Calculated properties

1. HfMoSi₂C₄ (P3m1, #156), biaxially strained by -1% in the (0001) plane: r2SCAN meta-GGA lattice parameter along the a axis 3.192 Å, unit-cell parameter c 11.02 Å, D_calc 6.465 g/cm^3, average distance from each atom to its closest neighbor 1.939 Å, d_min(Si–first shell) 1.845 Å, longest Si–neighbour distance in the first coordination sphere 1.941 Å
2. Ti₄Mo₃Ir (Pmmm, #47): r2SCAN meta-GGA lattice parameter along the a axis 3.092 Å, lattice parameter b 4.469 Å, unit-cell parameter c 8.907 Å, D_calc 9.060 g/cm^3, average distance from each atom to its closest neighbor 2.700 Å
3. LiCu₂BiS₄ (I4̄2m, #121), biaxially strained by +0.75% in the (001) plane: r2SCAN meta-GGA lattice parameter along the a axis 5.545 Å, unit-cell parameter c 10.93 Å, D_calc 4.655 g/cm^3, average distance from each atom to its closest neighbor 2.341 Å, d_min(Li–first shell) 2.429 Å, longest Li–neighbour distance in the first coordination sphere 2.429 Å
4. Pb₂AuI₇ (P1̄, #2): r2SCAN meta-GGA lattice parameter along the a axis 4.641 Å, lattice parameter b 7.678 Å, unit-cell parameter c 12.46 Å, D_calc 6.075 g/cm^3, average distance from each atom to its closest neighbor 2.927 Å, Pb–neighbour distance averaged over the 8 closest atoms 3.447 Å
5. CaRu₂S₄O₂ (C2, #5): DFT (PBEsol) lattice parameter along the a axis 5.977 Å, lattice parameter b 10.01 Å, unit-cell parameter c 4.892 Å, D_calc 4.578 g/cm^3, average distance from each atom to its closest neighbor 2.148 Å, lattice parameter β (conventional cell) 93.84 °
6. InGaAl₂P₄ (P4̄2m, #111), +0.8% uniaxial strain parallel to [001]: r2SCAN meta-GGA lattice parameter along the a axis 5.565 Å, unit-cell parameter c 5.599 Å, D_calc 3.470 g/cm^3, average distance from each atom to its closest neighbor 2.398 Å, d_min(In–first shell) 2.518 Å, longest In–neighbour distance in the first coordination sphere 2.518 Å
7. Hf4RhIn (P4/mmm): r2SCAN meta-GGA lattice parameter along the a axis 3.251 Å, unit-cell parameter c 11.57 Å, D_calc 12.65 g/cm^3, average distance from each atom to its closest neighbor 2.956 Å
8. Na4LiI5 (Immm): HSE06 hybrid DFT lattice parameter along the a axis 4.499 Å, lattice parameter b 6.422 Å, unit-cell parameter c 22.65 Å, D_calc 3.722 g/cm^3, average distance from each atom to its closest neighbor 3.159 Å
9. Zr₆Ta₃Ir₂Rh (Cmmm, #65): DFT (PBEsol) lattice parameter along the a axis 4.649 Å, lattice parameter b 13.95 Å, unit-cell parameter c 6.820 Å, D_calc 11.84 g/cm^3, average distance from each atom to its closest neighbor 2.852 Å, d_min(Ta–first shell) 2.936 Å
10. Mg₄LaCd (P4/mmm, #123): r2SCAN meta-GGA lattice parameter along the a axis 3.539 Å, unit-cell parameter c 11.81 Å, D_calc 3.912 g/cm^3, average distance from each atom to its closest neighbor 3.117 Å
11. TaNi5 (P-62m), -1.5% uniaxial strain along [0001]: r2SCAN meta-GGA lattice parameter along the a axis 4.449 Å, unit-cell parameter c 3.997 Å, D_calc 11.50 g/cm^3, average distance from each atom to its closest neighbor 2.474 Å, d_min(Ni–first shell) 2.457 Å, longest Ni–neighbour distance in the first coordination sphere 2.767 Å
12. Ca2AlGeP (P21/m): r2SCAN meta-GGA lattice parameter along the a axis 6.626 Å, lattice parameter b 4.221 Å, unit-cell parameter c 8.522 Å, D_calc 2.946 g/cm^3, average distance from each atom to its closest neighbor 2.624 Å, lattice parameter β (conventional cell) 94.52 °
13. Sr₂Fe₂OS₂Cl₂ (I4/mmm, #139), +2% uniaxial strain parallel to [001]: r2SCAN meta-GGA lattice parameter along the a axis 4.223 Å, unit-cell parameter c 19.81 Å, D_calc 4.117 g/cm^3, average distance from each atom to its closest neighbor 2.574 Å, d_min(S–first shell) 2.670 Å, longest S–neighbour distance in the first coordination sphere 2.670 Å
14. Hf3TaSe6Te2 (P2/m): r2SCAN+rVV10 lattice parameter along the a axis 6.468 Å, lattice parameter b 3.721 Å, unit-cell parameter c 12.86 Å, D_calc 7.754 g/cm^3, average distance from each atom to its closest neighbor 2.676 Å, lattice parameter β (conventional cell) 90.44 °
15. B₃P₂Sb (P3m1, #156): r2SCAN meta-GGA lattice parameter along the a axis 3.383 Å, unit-cell parameter c 8.321 Å, D_calc 4.353 g/cm^3, average distance from each atom to its closest neighbor 1.994 Å, d_min(P–first shell) 1.919 Å, longest P–neighbour distance in the first coordination sphere 2.053 Å
16. Cs₄PdPtH₄ (Cmmm, #65): r2SCAN meta-GGA lattice parameter along the a axis 6.332 Å, lattice parameter b 13.31 Å, unit-cell parameter c 6.333 Å, D_calc 5.210 g/cm^3, average distance from each atom to its closest neighbor 2.269 Å